DFT results

Formula, Space group, System, Method, Remark, net spin magnetization summed over all C sites [electrons], net spin magnetization summed over all Mg sites [electrons], net spin magnetization summed over all Si sites [electrons]
4H-silicon carbide, "P6_3mc, #186", "Mg_{Si}–C_{Si} pair, 4H polytype, q = 0, S = 1, h and k sites of the Si sublattice, near-C1 symmetry", DD-PBE0 on HSE06 geometries, the ground state is unsure, 1.86, 0.05, 0.09